When Cs2BaI4 (Cc) is calculated with r2SCAN+rVV10, the formation energy is -1.9 eV/atom. When NiF₃ (No. 148) is calculated with r2SCAN+rVV10, the formation energy is -2.0 eV/atom.